First-principles data

HfTa2Mn3 (P4/mmm)
functional: r2SCAN
magnetisation: 0.063 T
spin polarisation at Fermi level: -59 %

CuPtGaO4 (Imma)
functional: r2SCAN with spin–orbit coupling
r2SCAN gap with the coupling: 0.48 eV

Sc10Sn3Te3 (P-62m)
functional: r2SCAN
magnetisation: 0.11 T
spin polarisation at Fermi level: 27 %

SrMg2Zn2Sn2 (R-3m)
functional: r2SCAN
states at the Fermi level per eV per atom of its element (Sr 4d): 0.33
states at the Fermi level per eV per atom of its element (Zn 3d): 0.005
states at the Fermi level per eV per atom of its element (Sn 5s): 0.010
states at the Fermi level per eV per atom of its element (Sn 5p): 0.15